DFT results

r2SCAN+rVV10 gives W4As3Te2Br3 (space group Pm) (remark: doubtful: it includes the strain energy of another functional's geometry) a heat of formation of 0.00 eV/atom.
PBE predicts that indium aluminum antimonide (In5Al2Sb7) (space group R3m) has a heat of formation of -0.12 eV/atom.
SCAN gives Pb2HfZrO6 (space group Fm-3m) a heat of formation of -2.77 eV/atom.
PBE gives intermetallic Hf3Nb2Ga3 (space group P63/mcm) (remark: doubtful: it includes the strain energy of another functional's geometry) a heat of formation of -0.42 eV/atom.
PBE gives scandium bismuth aluminum oxide (ScBi2AlO6) (space group R3) a heat of formation of -2.22 eV/atom.
In experiments on LaCu5 (P6/mmm), the formation enthalpy is -75.7 kJ/mol (298 K). PBE predicts that CaCu5-type LaCu5 (space group P6/mmm) (remark: doubtful: it includes the strain energy of another functional's geometry) has a heat of formation of -0.13 eV/atom.
SevenNet-0 (machine-learned potential) predicts that indium gallium antimonide (In2GaSb3) (space group Cc) has a heat of formation of -0.12 eV/atom.
LDA gives MoSiC2 (space group P-4m2) a heat of formation of 0.42 eV/atom.